Simulation summary

formula & space group & system & functional & average distance from each atom to its closest neighbor [Å] & mean distance between the zirconium site and the 6 closest atoms [Å] \\
\hline
strontium zirconium oxide & Pm$\bar{3}$m, cubic & lattice parameters set to SrTiO$_{3}$ values & DFT-PBEsol & 2.107 & 1.946 \\